Calculated properties

1. Ta$_{8}$CuAu$_{3}$ in No. 47, compare: mixture: GGA-PBEsol V$_{0}$ (PBEsol) 16.85 Å^3/atom, energy of formation ΔE$_{f}$ (GGA-PBEsol) -0.090 eV atom⁻¹
2. Ca$_{3}$TeSe$_{2}$ in No. 164: HSE computed E$_{gap}$ 2.29 eV